First-principles data

TiW2Mo2C5 [P3m1]
functional: r²SCAN
magnetic moment: 0.06 μB per atom

Sr6AsP3 [Cm]
functional: TASK
hole mass (harmonic mean over directions): 0.554 m_e

Sc5In [P-62m]
functional: HSE
density of states within about 0.2 eV of the Fermi level: 1.155 states/eV per atom

RuRh2Zn [I-4m2]
functional: GGA-PBEsol
elastic constant C13: 201.0 GPa
elastic constant C33: 350.2 GPa
elastic constant C44: 139.8 GPa
Drude plasma energy (along c): 3.689 eV
resistivity times mean free path, ρλ (mean over directions): 7.524 10⁻¹⁶ Ω m²
resistivity times mean free path, ρλ (in the basal plane): 6.469 10⁻¹⁶ Ω m²